At the r2SCAN molecular dynamics level, one impact of a neutral 35 eV Ar atom on Cl:Si0.5Ge0.5(100)-2×1 with one terminal Cl on each of the two atoms of every dimer (incident along the surface normal, aim point 0.1 Å from the topmost Si, trajectory 0.64 Å from Cl (1.9 Å above the top) and 0.10 Å from a top Si, T = 0 K) (remark: one trajectory, not a mean) shows a closest approach of the projectile to any Cl atom of 1.55 Å, a closest approach of the projectile to any Ge atom of 2.33 Å, a closest approach of the projectile to any Si atom of 2.82 Å, a greatest recoil energy of any of the slab's Si atoms of 3.03 eV, a greatest recoil energy of any of the slab's Ge atoms of 4.97 eV and a greatest recoil energy of any of the slab's Cl atoms of 21.76 eV.